Simulation summary

| Compound | System | Method | Remark | Result |
|---|---|---|---|---|
| AlN(10-10) surface with one NH2 bonded to each topmost Al atom and one H to each topmost N atom | reaction NH2* + H2S → SH* + NH3 (surface group's replacement), 0.93 nm² cell | r²SCAN+rVV10 | not checked against measurements | activation barrier (from an intermediate) 1.12 eV; transition-state energy (relative to the separated reactants) 0.62 eV; reverse barrier (from the adsorbed products) 1.21 eV; overall barrier (largest rise from any state to a later one, desorption included) 1.12 eV |
| amorphous HfO2 with 6.7 OH/nm² | reaction HfCp2Cl2 → HfC10H10Cl* + Cl* (HfCp2Cl2 = dichlorobis(cyclopentadienyl)hafnium), 1.19 nm² cell | rev-vdW-DF2//r²SCAN+rVV10 | r2SCAN+rVV10 missed its lab check on barriers; one patch of a glass that a learned potential made; the saddle covers only part of the step | activation barrier (from the adsorbed state) 1.08 eV; transition-state energy (relative to the separated reactants) -0.08 eV |
| a-Si2N2O surface with 1.7 NH2 nm⁻², 3.4 OH nm⁻² and 3.4 NH nm⁻² | reaction N-H* + SiCl4 → N-SiCl3* + HCl, 1.18 nm² cell | optB88-vdW//r²SCAN+rVV10 | r2SCAN+rVV10 missed its lab check on barriers; its edge-sharing tetrahedra may be unusually reactive; one patch of a glass that a learned potential made; the slab has a lower form | activation barrier (from the adsorbed state) 0.54 eV; transition-state energy (relative to the separated reactants) -0.02 eV |
| Si(001)-(2×1):H surface with SB steps of the rebonded type, bare only at the reaction site | reaction NH3(g) → NH2* + H* (dissociative adsorption) at two neighbouring rebonded atoms at a step's foot (bare Si and bare Si), 4.73 nm² cell | rev-vdW-DF2//r²SCAN+rVV10 | r2SCAN+rVV10 missed its lab check on barriers | activation barrier (from the adsorbed state) 0.36 eV; transition-state energy (relative to the separated reactants) -1.05 eV; reverse barrier 1.44 eV |
| Al3O3N (amorphous) | reaction Al-N + H2O → Al-OH + H-N of one molecule with one Al-N bond, at the bond with the lowest transition state found | r²SCAN+rVV10 | barely checked against measurements; a learned potential made the glass; probably about 0.2 eV too low, to judge by coupled cluster on molecules; the search is unsure in glasses with a metal; the molecule may have easier ways to react | activation barrier (from the molecule's lowest state beside the bond) 0.47 eV |
| Ru(0001) (clean surface) | reaction BuCHCH2 → C6H11* + H* (by C-H scission; BuCHCH2 = 1-hexene), 1.01 nm² cell | optB88-vdW//r²SCAN+rVV10 | r2SCAN+rVV10 missed its lab check on barriers | activation barrier (from the adsorbed state) 0.32 eV; transition-state energy (relative to the separated reactants) -1.33 eV |
| SiOCH, modeled as methylated amorphous SiO2 with 2.8 Si-CH3 and 1.4 OH per nm² | reaction O-H* + AsH3 → O-AsH2* + H2, 1.45 nm² cell | r²SCAN+rVV10 | this method missed its lab check on barriers; one patch of a glass that a learned potential made; the slab may have a lower form | activation barrier (from the adsorbed state) 2.68 eV; transition-state energy (relative to the separated reactants) 2.31 eV |
| hydroxylated MgO(111) with 13.1 μ-OH per nm² | reaction O-H* + MoO2Cl2 → O-MoO2Cl* + HCl (first ligand exchange), 0.91 nm² cell | HSE06-D3(BJ)//r²SCAN+rVV10 | r2SCAN+rVV10 missed its lab check on barriers | activation barrier (from the adsorbed state) 0.25 eV; transition-state energy (relative to the separated reactants) -1.31 eV; reverse barrier (from an intermediate) 0.78 eV; overall barrier (largest rise from any state to a later one, desorption included) 0.60 eV |
| Si0.5Ge0.5(100)-(2×1), with one Cl on each dimer atom | etch step (*Si)2(*SiCl)GeCl + HCl(g) → (*Si)2GeCl2 + *SiHCl (HCl breaking the Ge-Si dimer bond), at a site where one Ge atom starts bonded to Cl at 2.16, Si at 2.40, Si at 2.41, Si at 2.46 Å, 1.22 nm² cell | rev-vdW-DF2//r²SCAN+rVV10 | r2SCAN+rVV10 missed its lab check on barriers; one random arrangement of the alloy | activation barrier (from the adsorbed state) 1.57 eV; transition-state energy (relative to the separated reactants) 1.42 eV; reverse barrier 1.18 eV; overall barrier (largest rise from any state to a later one) 1.57 eV |
| amorphous Si3N4 with F and NH surface densities of 4.3 and 4.3 nm⁻², respectively | reaction SiMe3(NMe2) → SiMe3* + NMe2* (opening one of the surface's Si-N bonds; SiMe3(NMe2) = (dimethylamino)trimethylsilane), 1.16 nm² cell | rev-vdW-DF2//r²SCAN+rVV10 | r2SCAN+rVV10 missed its lab check on barriers; its edge-sharing tetrahedra may be unusually reactive; one patch of a glass that a learned potential made; the saddle covers only part of the step; the slab has a lower form | activation barrier (from the adsorbed state) 0.97 eV; transition-state energy (relative to the separated reactants) 0.27 eV |
| amorphous Al2O3 with 7.2 OH per nm² | reaction HCOOH → O2CH* + H* (by O-H scission), 1.11 nm² cell | HSE06-D3(BJ)//r²SCAN+rVV10 | r2SCAN+rVV10 missed its lab check on barriers; includes a surface proton's move; one patch of a glass that a learned potential made; the slab has a lower form | activation barrier (from the adsorbed state) 0.30 eV |
| Cl-terminated Si(001)-(2×1) with one subsurface P atom directly below the reaction site | reaction H2(g) + Cl* → H* + HCl(g) (exchange with a surface group; the two bonds swap partners) at a surface Si atom, 2.36 nm² cell | rev-vdW-DF2//r²SCAN+rVV10 | not checked against measurements | activation barrier (from the adsorbed state) 1.93 eV; transition-state energy (relative to the separated reactants) 1.89 eV; reverse barrier (from the adsorbed products) 1.28 eV |
| amorphous MoO3 with 4.1 OH per nm² (a model of molybdenum's native oxide) | reaction MoOCl4 → MoOCl3* + Cl*, 1.46 nm² cell | rev-vdW-DF2//r²SCAN+rVV10 | r2SCAN+rVV10 missed its lab check on barriers; from a constrained structure, not a true saddle; one patch of a glass that a learned potential made | activation barrier (from the adsorbed state) 0.58 eV; transition-state energy (relative to the separated reactants) -0.20 eV |
| H-covered 4H-SiC(0001) | reaction H* + H* → H2(g) (recombinative desorption) at two neighbouring top atoms (Si-H and Si-H), 0.98 nm² cell | HSE06-D3(BJ)//r²SCAN+rVV10 | r2SCAN+rVV10 missed its lab check on barriers; a spin crossing wasn't calculated | activation barrier 3.32 eV; overall barrier (largest rise from any state to a later one, desorption included) 3.36 eV |
| hydroxylated beta-Ga2O3 (010) surface with 5.8 terminal and 5.8 bridging OH groups per square nanometre | reaction O-H* + O-GaEt2* → (O)2GaEt* + C2H6 (later ligand exchange; following O-H* + GaEt3 → O-GaEt2* + C2H6; the grafted Ga is bonded to one O and one OH of the surface), 1.37 nm² cell | RPBE//r²SCAN+rVV10 | r2SCAN+rVV10 missed its lab check on barriers | activation barrier 0.59 eV; reverse barrier (from the adsorbed products) 1.60 eV |
| otherwise bare GaAs(110) | reaction Ga(CH3)2* → GaCH3* + CH3* (decomposition of an adsorbed fragment; the group's CH3 moves to a surface Ga atom that is bonded to its site, and its Ga atom bonds to a surface As atom that is two bonds from its site) at two bonded surface atoms (Ga-CH3 and As-Ga(CH3)2), 1.35 nm² cell | rev-vdW-DF2//r²SCAN+rVV10 | r2SCAN+rVV10 missed its lab check on barriers; a lower path may exist | activation barrier 0.72 eV; reverse barrier 0.49 eV |
| InP(100)-(2×2), ending in P dimers with one H each | etch step *In + *PH + HCl(g) + H2O(g) → *In-Cl + *PH-H + H2O(g) (HCl splitting its H-Cl bond over In and PH, with H2O as the proton's relay), 1.39 nm² cell | rev-vdW-DF2//r²SCAN+rVV10 | not checked against measurements; a lower path may exist | activation barrier (from the adsorbed state) 0.67 eV; transition-state energy (relative to the separated reactants) -0.15 eV; reverse barrier (from the adsorbed products) 0.99 eV |
| clean Si(001)-2×1 | reaction SiH2Cl2(g) → SiHCl2* + H* (dissociative adsorption; SiHCl2 goes to the Sn atom and H to the Si atom) at the two atoms of one dimer (bare Si and bare Sn), 2.36 nm² cell | r²SCAN+rVV10 | this method missed its lab check on barriers; the saddle covers only part of the step | activation barrier (from the adsorbed state) 0.27 eV; transition-state energy (relative to the separated reactants) -0.27 eV |
| unpassivated a-InGaZnO4 surface | reaction GaMe3 → GaMe2* + Me* (dissociative adsorption), 1.16 nm² cell | r²SCAN+rVV10 | this method missed its lab check on barriers; no saddle was found; one patch of a glass that a learned potential made; the barrier from the intact adsorbed state is unknown | activation barrier (from the start of the path) 0.00 eV |
| organosilicate glass (SiCOH) with CH2 as a quarter of its bridges (modelled as Si32C16O48H32) | reaction Si-O + NH3 → Si-NH2 + H-O of one molecule with one Si-O bond, at the bond with the lowest transition state found | PBE0-D3(BJ) on r²SCAN+rVV10 geometries | barely checked against measurements; the glass is a bond-switching model; probably about 0.2 eV too low, to judge by coupled cluster on molecules | activation barrier (from the molecule's lowest state beside the bond) 1.41 eV |
| TiN(111) surface with a full O monolayer at bulk-continuation N sites, one in three O present as O-H | reaction O-H* + Ru(EtCp)(NC4H4) → O-Ru(NC4H4)* + EtCpH (Ru(EtCp)(NC4H4) = (ethylcyclopentadienyl)(pyrrolyl)ruthenium), 0.93 nm² cell | RPBE//r²SCAN+rVV10 | r2SCAN+rVV10 missed its lab check on barriers; the path was followed in a higher electronic state | activation barrier (from the adsorbed state) 2.88 eV; transition-state energy (relative to the separated reactants) 2.82 eV |
| bare Mo(110) | reaction [O]* + MoCl5 → Cl* + [O]MoCl4 at a full inhibitor layer of butanoic acid (bound by nPrCOOH → C4H7O* + O* + ½ H2; 3.9 per nm²), 1.54 nm² cell | optB88-vdW//r²SCAN+rVV10 | not checked against measurements; the adsorbed precursor is ionized, so this holds only at about one per cell | activation barrier (from the adsorbed state) 0.84 eV |
| Zr2Al2O7 (amorphous) | reaction Al-O + NH3 → Al-NH2 + H-O of one molecule with one Al-O bond, at one 1.79 Å bond picked for a low product, with the attacked Al bonded to 4 O, and the leaving O to 2 Al and 1 Zr at angles of 112° and 135° to the bond | r²SCAN+rVV10 | barely checked against measurements; a learned potential made the glass; other bonds change too; probably about 0.2 eV too low, to judge by coupled cluster on molecules; the search is unsure in glasses with a metal; includes the molecule's move from another atom, where it may react more easily; the attacked bond doesn't fully break | activation barrier (from the molecule's lowest state beside the bond) 1.00 eV |
| Cu(111) (clean surface) | reaction MeSO3H → O3SMe* + H* (by O-H scission; MeSO3H = methanesulfonic acid), 0.88 nm² cell | r²SCAN+rVV10 | this method missed its lab check on barriers | activation barrier (from the adsorbed state) 0.35 eV; transition-state energy (relative to the separated reactants) -0.37 eV |
| W(110) (clean surface) | reaction MoCl5 → MoCl5* (between the inhibitors) at a full inhibitor layer of iodoethane (bound by EtI → C2H4* + I* + ½ H2; 2.7 per nm²), 1.48 nm² cell | r²SCAN+rVV10 | not checked against measurements; the adsorbed precursor is ionized, so this holds only at about one per cell; the inhibitors move aside, over an unknown barrier; the top may be a constrained point on the way into the layer | activation barrier (from the adsorbed state) 0.05 eV |
| buckled-dimer p(2×2) phase of the pristine Ge(100) surface | etch step PF3(g) → F (on 1 Ge) + PF2 (on 1 Ge) (PF3 breaking its P-F bond), 1.28 nm² cell | RPBE//r²SCAN+rVV10 | not checked against measurements; a higher saddle may lie on the way | activation barrier (from the adsorbed state) 0.61 eV; transition-state energy (relative to the separated reactants) 0.57 eV; reverse barrier 0.63 eV |
| amorphous TiO2 with 4.1 OH/nm² | reaction C4H9S* + H2O → BuSH + OH* at a full inhibitor layer of butanethiol (bound by BuSH + OH* → C4H9S* + H2O; 2.7 per nm²), 1.46 nm² cell | optB88-vdW//r²SCAN+rVV10 | r2SCAN+rVV10 missed its lab check on layers' densities and losses; one patch of a glass that a learned potential made | activation barrier (from the adsorbed state) 0.64 eV; transition-state energy (relative to the separated reactants) -0.14 eV; reaction energy (from the separated reactants to the adsorbed products) -0.80 eV; reaction energy (from the separated reactants to the separated products) 0.34 eV; desorption energy of the gaseous product 1.14 eV |